| Crystal | Case | Method | Remark | Result |
|---|---|---|---|---|
| Si₄O₅N₂ on (001)-oriented Si | Si atom (bonded to 1 O at 1.62 Å, 1 F at 1.66 Å and 2 Si at 2.31 to 2.35 Å; bonded to the added F; 1.1 Å into the Si from the interface) at a regular Si-Si bond with added F (charge +1; 0.9 Å into the Si from the interface) in a stack | PBEsol ΔSCF on HSE06 geometries | atoms' shifts narrowly missed their lab check; one small model of the interface; the frozen core made Si's shifts 12% too large in test molecules | Si 2p core-level shift (CLS) referenced to the same atom in the defect-free cell 1.32 eV; Si 2p initial-state shift referenced to the same atom without the defect 0.94 eV; final-state contribution to the Si 2p core-level shift relative to the same atom without the defect 0.38 eV |
| AlH(N(CH3)2) adsorbed on Al-terminated D023-ZrAl3(110) | - | rev-vdW-DF2 | - | q_ads (Bader) -0.51 e; adsorption-induced work function shift Δφ for a surface area of 1.47 nm² per adsorbate -0.16 eV; wavenumber of the stiffest harmonic adsorbate mode 2978 cm⁻¹ |
| Ge–Si bond cleavage in Ge(SiH₃)(OH)F-SiH₃ (a cluster model of SiGe) by OH⁻ in aqueous solution | 3 further explicit waters, etchant at 1 mol/L, associative path | ωB97M-V/C-PCM//B3LYP-D4 | this method missed its lab check; the change with temperature is unreliable; ωB97M-V's barriers for Ge and SiGe are far above those from measured etch rates | log10 k (Eyring, per bond, k in s⁻¹, 80 °C, 1 M etchant) 0.0 |
| ZrSSe (Se-Zr-S from the top) on GaSe in the AbbA AcB stacking | sites lettered from the bottom, anions in capitals, strained to a common lattice | rev-vdW-DF2 | not checked against measurements | Δφ (electrostatic potential in vacuum, above minus below) -203.3 mV |